{"compound": "InSn5", "system": "(010)-oriented film, t_film ≈ 14 Å, surface ∥ parent {110}_tet, Pb replacing the outermost Sn", "method": "MVS", "workfunction [eV]": 3.73}
{"compound": "Zr4CN3", "space_group": "P-3m1, no. 164", "system": "(10-10) facet, 13.8 Å thick", "method": "PBEsol", "workfunction [eV]": 3.21}
{"compound": "Mo2CoB2", "system": "(100)-oriented film, approximately 11 Å thick", "method": "r2SCAN", "workfunction [eV]": 4.44}
{"compound": "Zr2Sn", "space_group": "P63/mmc, no. 194", "system": "(10-10) facet, 8.7 Å thick", "method": "HISS", "workfunction [eV]": 4.03}
{"compound": "TaNbSi", "space_group": "Fmmm, no. 69", "system": "(110) facet, 6.6 Å thick", "method": "HSE06", "workfunction [eV]": 4.02}
{"compound": "Ni3Sn-type La3Al", "space_group": "P63/mmc", "system": "(0001) surface, 13.4 Å film", "method": "r2SCAN", "workfunction [eV]": 3.15}
{"compound": "TaNb2CrN2", "space_group": "P4/nmm, no. 129", "system": "(100) facet, 4.6 Å thick", "method": "PBEsol", "workfunction [eV]": 3.95}
{"compound": "La2ZnSi", "space_group": "P21/m, no. 11", "system": "(010) facet, 8.2 Å thick", "method": "HSE06", "workfunction [eV]": 2.54}
{"compound": "Ta2WCu", "space_group": "P4/mmm", "system": "(110) surface, 6.9 Å film", "method": "r2SCAN", "workfunction [eV]": 4.79}
{"compound": "La2Ni2Au", "space_group": "Cmmm, no. 65", "system": "(110) facet, 11.3 Å thick", "method": "PBEsol", "workfunction [eV]": 2.71}
{"compound": "PdAuIn2", "space_group": "Fm-3m", "system": "(110) surface, 7.0 Å film", "method": "PBEsol", "workfunction [eV]": 4.54}
{"compound": "V3CrMn", "space_group": "Cmcm, no. 63", "system": "(001) facet, 4.0 Å thick", "method": "HSE06", "workfunction [eV]": 4.75}
{"compound": "Sc2CuGa2", "space_group": "C2/m, no. 12", "system": "(010) facet, 4.1 Å thick", "method": "PBEsol", "workfunction [eV]": 3.98}
{"compound": "Sr2Ca", "space_group": "I4/mmm, no. 139", "system": "(110) facet, 14.5 Å thick", "method": "PBEsol", "workfunction [eV]": 2.57}
{"compound": "AgIn8", "space_group": "I4/mmm, no. 139", "system": "(100) facet, 4.9 Å thick", "method": "r2SCAN+rVV10", "workfunction [eV]": 4.33}
{"compound": "Sc2SbS", "space_group": "R-3m, no. 166", "system": "(11-20) facet, 9.5 Å thick", "method": "HSEsol+SOC", "workfunction [eV]": 3.67}
{"compound": "PdIn2", "space_group": "Fddd, no. 70", "system": "(010) facet, 4.9 Å thick", "method": "BEEF-vdW", "workfunction [eV]": 4.34}
{"compound": "Pt2PdNi3", "space_group": "P3m1", "system": "(11-20) surface, 4.0 Å film", "method": "PBEsol", "workfunction [eV]": 4.97}
{"compound": "PdCuSn", "space_group": "I4/mmm", "system": "(001) surface, 20.3 Å film", "method": "r2SCAN+SOC", "workfunction [eV]": 4.53}
{"compound": "TiNi2Al5", "space_group": "I4/mmm, no. 139", "system": "(100) facet, 9.8 Å thick", "method": "LDA", "workfunction [eV]": 4.65}
{"compound": "NbS2", "system": "As_S in a sheet, 1 of 24 replaced", "method": "LDA", "remark": "doubtful", "workfunction [eV]": 5.57}
{"compound": "La6ZnGa5", "space_group": "Immm, no. 71", "system": "(001) facet, 7.9 Å thick", "method": "HSEsol", "workfunction [eV]": 3.43}
{"compound": "TiNbCN", "space_group": "I41md, no. 109", "system": "(110) facet, 9.2 Å thick", "method": "HSE06", "workfunction [eV]": 3.43}
{"compound": "Ta2WMn", "space_group": "P4/mmm, no. 123", "system": "(110) facet, 4.4 Å thick", "method": "WC", "workfunction [eV]": 4.61}